Computed values

We ran r²SCAN with HSE06 band edges on the point defect P_S in monoclinic KS5Ta in P21/c (Wyckoff 4e, x = 0.45, y = 0.08, z = 0.05) and found that its trap level Et − Ev (+/0) is 0.60 eV, its trap depth Ec − Et (+/0) is 1.82 eV, its trap level Et − Ev (0/−) is 1.00 eV and its trap depth Ec − Et (0/−) is 1.42 eV.
We ran r²SCAN with HSE06 band edges on V on Ga's site in CuAu-ordered GaAlN2 in P-4m2 and found that its trap level Et − Ev (2+/+) is 1.58 eV, its trap depth Ec − Et (2+/+) is 2.59 eV, its trap level Et − Ev (+/0) is 2.37 eV and its trap depth Ec − Et (+/0) is 1.79 eV.
We ran r²SCAN with HSE06 band edges on the point defect Cl_O in tetragonal lithium scandate in I41/amd (remark: further charges may be stable) and found that its trap level Et − Ev (+/0) is 5.21 eV and its trap depth Ec − Et (+/0) is 0.55 eV.
When the point defect Te_Cl in orthorhombic ClGaTe in Pnnm is calculated with r²SCAN+rVV10 with HSE06 band edges, the trap level Et − Ev (2+/+) is 0.13 eV, the trap depth Ec − Et (2+/+) is 2.90 eV, the trap level Et − Ev (+/0) is 0.83 eV, the trap depth Ec − Et (+/0) is 2.20 eV, the trap level Et − Ev (0/−) is 1.61 eV and the trap depth Ec − Et (0/−) is 1.42 eV.